DFT results

formula  space group  case  method  remark  E_f [eV]
Ag2HgBr4  I-42m  neutral Ag vacancy, 35-atom cell, from the pure elements  r2SCAN  -  1.2
W3B2  P4/mbm  neutral tungsten-site vacancy (4-fold site), 30-atom cell, W-rich growth conditions  r2SCAN  -  0.9
FeIr7  Fm-3m  neutral iridium-site vacancy (site 1 of 3), 32-atom cell, Ir-rich growth conditions  HSE06  doubtful: it includes the strain energy of another functional's geometry  3.0
Hf3TaSe8  P-3m1  neutral selenium-site vacancy (site 1 of 4), 36-atom cell, chemical potentials of the pure elements  HSE06+D3(BJ)  doubtful: it includes the strain energy of another functional's geometry  4.5
Mg4IrRh3  R-3m  neutral iridium-on-magnesium antisite (next to 3 Ir and 5 Rh), 32-atom cell, chemical potentials of the pure elements  r²SCAN+SOC  doubtful: it includes the strain energy of another functional's geometry  0.7
RhAuCu4  F-43m  neutral gold-site vacancy, 24-atom cell, chemical potentials of the pure elements  r2SCAN  -  2.0
ZrPt6Ag  P4/mmm  neutral platinum-site vacancy (next to 2 Ag, 8 Pt and 2 Zr), 32-atom cell, chemical potentials of the pure elements  HSE06  doubtful: it includes the strain energy of another functional's geometry  1.8
Bi3InTe6  Cmc21  neutral H interstitial, 40-atom cell, from the pure elements  r2SCAN  -  0.4
Mg2RhBiO6  R3  neutral bismuth-site vacancy, 40-atom cell, chemical potentials of the pure elements  PBEsol  -  5.5
HfPt6Ag  P4/mmm  neutral silver-on-platinum antisite (next to 2 Ag, 2 Hf and 8 Pt), 32-atom cell, chemical potentials of the pure elements  r2SCAN  -  0.6
Ba3MgY3Se8  R-3m  neutral yttrium-site vacancy, 30-atom cell, chemical potentials of the pure elements  PET-OMAD-S (machine-learned potential)  -  4.7
AlSCl  -  neutral aluminum-site vacancy in a sheet, 36-atom cell, chemical potentials of the pure elements  r2SCAN  -  6.7
Ga5Al3As2Sb6  Pm  neutral antimony-site vacancy (site 6 of 6), 32-atom cell, chemical potentials of the pure elements  r2SCAN  -  3.2
Pd2Ge  I4/mmm  neutral Ge vacancy, 24-atom cell, Pd-rich  HSE06  doubtful: it includes the strain energy of another functional's geometry  0.3
MgPb2S2Se  I4/mmm  neutral lead interstitial, 30-atom cell, chemical potentials of the pure elements  optB86b-vdW  doubtful: it includes the strain energy of another functional's geometry  2.3
Nb6PdGa  Pm-3  neutral Pd-on-Ga antisite, 32-atom cell, from the pure elements  r²SCAN+rVV10  -  -0.1